r2SCAN+rVV10 gives antipolar o-Hf0.5Zr0.5O2 (Pbca) with Ti substituted at 12.5% of the cation sites (Hf14Zr14Ti4O64 SQS supercell, one configuration, matched to the polar phase's (001) plane at 0% biaxial strain, own lowest-energy orientation) an average Bader charge of Ti of 2.36 e, an average Bader charge of Hf of 2.73 e, an average Bader charge of Zr of 2.69 e and an average Bader charge of O of -1.33 e. r2SCAN+rVV10 predicts that Ti-doped polar orthorhombic ZrO2 (Pca2₁) with Ti on 12.5% of cation sites (Zr28Ti4O64 SQS supercell, one configuration, matched to the polar phase's (111) plane at +2% biaxial strain, own lowest-energy orientation) (remark: the best-oriented polar phase is strongly distorted) has an average Bader charge of Ti of 2.36 e, an average Bader charge of Zr of 2.69 e and an average Bader charge of O of -1.32 e.